DFT results

| formula | symmetry | case | theory | theoretical band gap [eV] |
|---|---|---|---|---|
| ordered Al0.25In0.75N | P-43m | keeping the ScIn3N4 lattice | mBEEF | 0.50 |